Calculated properties

A free-standing 1.94 nm thick (100) film of IrSi (Pnma) (21 atomic layers, both faces Si-terminated and cut 1.00 Å above the next Ir layer, 300 K, current along [001]) was studied in PBEsol on rescaled r²SCAN geometries (remark: not checked against measurements), where its ballistic conductance per width equals 9.89 G₀/nm, its ballistic conductance per cross-sectional area equals 0.396 ×10¹⁵ S/m², its ratio to the bulk's ballistic conductance per area equals 1.20 and its ratio to the bulk's conductivity (at the same constant relaxation time) equals 1.17.

Within RPBE//rev-vdW-DF2, the reaction HI* → H* + I* on Ru(0001) precovered with 1.9 chd per nm² (1.59 nm² cell, chd: 1,3-cyclohexadiene) (remark: not checked against measurements) is found to have a reaction energy (each species adsorbed separately) of -2.33 eV.

Within DFT (PBEsol), the band of the symmetric Si-C stretch of CH3 bonded to Si (one mode per cell) at the reacting site before the step O-SiMe3* + ZnEt2 → O-ZnEt* + SiMe3Et (earlier: SiMe3(NMe2) binds at O-H and loses NMe2 as HNMe2) on hydroxylated α-Al2O3(0001), with 15.3 bridging OH per nm² (1.4 nm² cell) is found to have a mean length of the stretching bonds of 1.887 Å.

Within RPBE//r²SCAN+rVV10, the reaction NH3(g) → N(surface) + 3/2 H2(g) on initially clean NiSi(010) (Pnma setting, b the shortest axis) after adsorption of 14.2 N/nm² (1.13 nm² cell) (remark: not checked against measurements; a rebuilt layer, which a real surface needn't reach; the starting surface has a lower form) is found to have a mean reaction energy (from zero up to this coverage) of 0.50 eV.

Rhenium replacing cadmium in CdTe (cadmium(II) telluride) (net spin 4 μB at charge +1 and 5 μB at charge 0, in a metastable form at charge +1) was studied in DD-r²SCAN (remark: such values missed their lab check), where its emission width at 0 K (electron capture at charge +1) equals 0.13 eV and its emission width at 0 K (hole capture at charge 0) equals 0.10 eV.

Platinum replacing zirconium in monoclinic zirconium oxide (charge -1, spin 1/2, about C1 symmetry, nucleus: O with 3 Zr at 2.08 to 2.19 Å and 1 Pt at 2.29 Å, 2.29 Å from the atom with the most spin) was studied in r²SCAN on HSE06 geometries (remark: this charge is never the stable one), where its quadrupole coupling eQVzz/h of ¹⁷O equals -2.55 MHz and its net spin on the atom (in its Voronoi cell) equals 0.114 electrons.

A Ga atom (bonded to 4 O at 1.81 to 1.95 Å; 2.4 Å from the defect's centre; 4.0 Å into the β-Ga2O3 from the interface) at interstitial H (charge +1; 4.0 Å into the β-Ga2O3 from the interface) in a stack of amorphous Al2O3 on β-Ga2O3(-201) was studied in r²SCAN ΔSCF on HSE06 geometries (remark: atoms' shifts narrowly missed their lab check; one small model of the interface; the glass has partly ordered), where its core-level Ga 2p binding-energy shift (relative to the mean line inside the β-Ga2O3 without the defect) equals 0.67 eV.

SiHF₂ adsorbed on the Ir (100) facet was studied in RPBE//rev-vdW-DF2 (remark: the same calculation in rev-vdW-DF2 missed its lab check), where its formation energy (against HF(g), SiH4(g) and H2(g)) equals -3.08 eV.

Within rev-vdW-DF2//r²SCAN+rVV10, the reaction PH3(g) → PH2* + H* (dissociative adsorption; PH2 goes to the Ga atom and H to the As atom) at two bonded surface atoms (bare Ga and bare As) on bare GaAs (110) slab subjected to −1.5% in-plane strain (1.31 nm² cell) (remark: not checked against measurements) is found to have an adsorption energy before reaction (negative if bound) of -0.65 eV and a reaction energy (from the separated reactants to the product) of -0.36 eV.

Within DFT (r2SCAN), the nitrogen-silicon pair (N_O–Si_Y) in cubic yttrium(III) oxide (charge +3, C1 symmetry, local vibrational mode: the 3rd highest of 5) (remark: its lab check passed, but had no case like this) is found to have a harmonic wavenumber of 863 cm-1, a harmonic wavenumber (¹⁵N in place of ¹⁴N at the defect's N) of 862 cm-1, a harmonic wavenumber (³⁰Si in place of ²⁸Si at the defect's Si) of 851 cm-1 and a harmonic wavenumber (¹⁸O in place of ¹⁶O at an O 1.66 Å from the defect's Si) of 851 cm-1.

polar orthorhombic (Pca21) ZrO2 with Al on 6.25% of the cation sites and Ta on 6.25% of the cation sites ((001) film at 0% biaxial strain, one quasi-random Zr28Al2Ta2O64 cell, uniform polarization reversal with oxygen crossing the cation planes, through Pbcm) was studied in DFT (r2SCAN) (remark: the same calculation in r2SCAN+rVV10 missed its lab check; real films switch at far lower fields), where its intrinsic coercive field from the path's steepest slope (forward) equals 15.8 MV/cm and its intrinsic coercive field from the path's steepest slope (backward) equals 16.8 MV/cm.

Within r²SCAN on HSE06 geometries, the chlorine-lithium pair (Cl_O–Li_Ga) in monoclinic gallia (charge 0, spin 1/2, on the Ga site with 4 O at a mean 1.84 Å and the O site with 3 Ga at a mean 1.91 Å, about C1 symmetry, nucleus: Ga with 4 O at 1.83 to 1.86 Å, 3.22 Å from the atom with the most spin) (remark: the isotropic part lacks core polarization; in a test radical the isotropic part was over 25% off the all-electron value) is found to have an isotropic ⁶⁹Ga hyperfine coupling a of -24.8 MHz and an axial ⁶⁹Ga hyperfine coupling b (A∥ = a + 2b) of 0.73 MHz.

Within DFT (r2SCAN), silicon replacing gallium in CuAu-type In₀.₅Ga₀.₅As (In and Ga in alternate (001) planes (the real alloy is mostly random), charge +1, D2d symmetry, atom: the defect's Si, with 4 As as neighbours) is found to have a single-atom (Einstein) wavenumber (stiffest axis, with all other atoms held) of 326 cm-1, a single-atom (Einstein) wavenumber (middle axis, with all other atoms held) of 326 cm-1 and a single-atom (Einstein) wavenumber (softest axis, with all other atoms held) of 320 cm-1.

An O atom (bonded to 1 Ga and 2 Zn; 2.68 Å from the defect) at an O vacancy (charge 0; the missing O was bonded to 4 Zn; nearest metals Zn at 1.5 Å, Zn at 1.7 Å, Zn at 2.4 Å, Zn at 2.9 Å and Zn at 3.0 Å) in amorphous Ga-Zn-O with Ga:Zn = 1:5 was studied in HSE06 on r²SCAN geometries (remark: such values missed their lab check; a learned potential made the glass; includes a lasting rearrangement of the glass), where its quadrupole coupling C_Q of ¹⁷O equals 5.26 MHz.

one extra Ni atom in a BPSG network with three B and two P to every 14 Si (charge +1, mean over cells) was studied in DFT (r2SCAN) (remark: the glass is a bond-switching model), where its Bader charge of Ni (at the transition state of migration) equals 0.78 e, its net spin moment (at the transition state of migration) equals 1 μB, its distance from Ni to its nearest atom (at the transition state of migration) equals 1.97 Å and its strain energy of the glass (at the transition state of migration) equals 0.76 eV.

Within DFT (LDA), cubic zinc-blende GaN with 12.5% of the cations substituted by Sr and 12.5% by Zr (stress-free, one quasi-random Ga36Sr6Zr6N48 cell) (remark: not checked against measurements) is found to have a lattice constant a of 4.635 Å.

An indium-vacancy complex (In_Pt–V_Pt) in Pt (platinum) (in the lowest form on its migration path) was studied in RPBE (remark: the same calculation in PBEsol missed its lab check), where its lowest principal value of the elastic dipole (positive if it expands the crystal) equals -5.2 eV, its middle principal value of the elastic dipole (positive if it expands the crystal) equals -3.4 eV and its highest principal value of the elastic dipole (positive if it expands the crystal) equals -2.9 eV.

the first transition state in the aqueous cleavage of the Si-O bond of Si(C(CH3)3)(OH)2-OSiH3 (a cluster model of a low-k film or a silane's monolayer) by HF (3 further explicit waters, etchant at 1 mol/L, associative path; at this point: Si-F forms and H transfer) was studied in ωB97M-V/SMD//B3LYP-D4, where its Si-O Wiberg bond order (bond to the leaving group) equals 0.62, its intrinsic atomic orbital charge on the central Si equals 1.78 e, its intrinsic atomic orbital charge on the leaving O equals -1.03 e and its Si-F Wiberg bond order (forming bond) equals 0.22.

Within DFT (r2SCAN), ZrN (zirconium mononitride) (Fm-3m, #225) (under a constant hydrostatic pressure of 4 GPa, in tension along [100], other stresses relaxed, stress and strain counted from the hydrostatic state) (remark: past the first instability in r2SCAN) is found to have a transverse strain (along [010], at 10% tensile strain) of -1.4 %, a transverse strain (along [010], at 12.5% tensile strain) of -1.7 %, a transverse strain (along [010], at 15% tensile strain) of -2.1 % and a transverse strain (along [010], at 17.5% tensile strain) of -2.4 %.

Within harmonic transition-state theory on optB88-vdW//rev-vdW-DF2, O₂(a) → 2 O(a) over Rh(211) predosed with Cl to 5.6 atoms/nm² (1.07 nm² cell) (remark: the same calculation in rev-vdW-DF2 missed its lab check on clean surfaces' barriers; an adsorbed state may be short-lived; the saddle is mainly another motion than the bond's breaking) is found to have a log10 of the forward rate constant in s⁻¹ (200 °C) of 11.1, a log10 of the forward rate constant in s⁻¹ (300 °C) of 11.4 and a log10 of the forward rate constant in s⁻¹ (400 °C) of 11.6.

An ordered alloy with Mg on 1 of 8 In sites in InP (F-43m) (neutral In7MgP8 cell of symmetry F-43m, in tension along [111], other stresses relaxed) was studied in DFT (r2SCAN), where its transverse strain (perpendicular to the load and to [1-10], at 15% tensile strain) equals -2.8 %, its transverse strain (perpendicular to the load and to [1-10], at 16.6% tensile strain) equals -2.8 %, its transverse strain (perpendicular to the load and to [1-10], at 17.5% tensile strain) equals -2.8 %, its transverse strain (perpendicular to the load and to [1-10], at 18.1% tensile strain) equals -2.8 %, its transverse strain (perpendicular to the load and to [1-10], at 18.8% tensile strain) equals -2.7 % and its transverse strain (perpendicular to the load and to [1-10], at 20% tensile strain) equals -2.3 %.

Within DFT (r2SCAN), an ordered alloy with Rh on 1 of 16 Mo sites in Mo (Im-3m) (neutral Mo15Rh cell of symmetry Pm-3m, in tension along [100], other stresses relaxed) is found to have a transverse strain (perpendicular to the load and to [010], at 12.5% tensile strain) of -3.7 %, a transverse strain (perpendicular to the load and to [010], at 13.8% tensile strain) of -4.2 % and a transverse strain (perpendicular to the load and to [010], at 15% tensile strain) of -4.7 %.

Within DFT (PBEsol), La,Ta-codoped polar orthorhombic Hf₀.₅Zr₀.₅O₂ (Pca2₁) with 6.25% La and 6.25% Ta on the cation sites ((001) film at +2% biaxial strain, one quasi-random Hf14Zr14La2Ta2O64 cell, uniform polarization reversal with the polar and spacer layers swapping roles) (remark: the same calculation in r2SCAN+rVV10 missed its lab check; real films switch at far lower fields) is found to have an intrinsic coercive field from the path's steepest slope (forward) of 20.3 MV/cm and an intrinsic coercive field from the path's steepest slope (backward) of 24.7 MV/cm.

the gas-phase reaction Fe(iPr-amd)2 + NH3 → Fe(NH2)(iPr-amd) + HiPr-amd (iPr-amd: N,N'-diisopropylacetamidinato) was studied in transition-state theory on r²SCAN-D4//PBE0-D3(BJ) (remark: not checked against measurements; the saddle lies below the separated products; the reactants first form a complex; the barrier from the reactants' complex may be much higher), where its log10 of the rate per molecule in s⁻¹ under 100 Pa of the co-reactant (200 °C) equals 1.6.